[r2SCAN+rVV10] monoclinic CoGe (100) on a tetragonal FeF2 (101) substrate (remark: this method failed a lab check: work of separation): ideal work of separation = 1.53 J m-2
[r2SCAN+rVV10] tetragonal Sn (110) on a MgCu2-type YNi2 (110) substrate: ideal work of separation = 2.87 J m-2, minimum atom–atom distance between film and substrate = 2.46 Å, contact potential difference = 0.510 eV
[r2SCAN+rVV10] P4/nmm PrOBr(001) on Fm-3m GeTe(100): ideal work of separation = 0.370 J m-2, minimum atom–atom distance between film and substrate = 3.15 Å, interfacial dipole = 0.0740 eV
[r2SCAN+rVV10] bct In (101) on a rhombohedral Ni3S2 (10-11) substrate: ideal work of separation = 1.23 J m-2, minimum atom–atom distance between film and substrate = 2.67 Å, contact potential difference = -0.672 eV